{"formula": "CdSe (110) (F-43m) with a C (0001) (P6_3/mmc) overlayer", "xc": "r2SCAN+rVV10 with HSE06 band edges", "remark": "this method failed a lab check: a barrier's change between two metals on one substrate", "electron injection barrier [eV]": -0.06, "hole injection barrier [eV]": 1.45}
{"formula": "RuAl(110) on NaCl(110) (rock salt structure)", "xc": "r2SCAN+rVV10 with HSE06 band edges", "electron injection barrier [eV]": 2.73}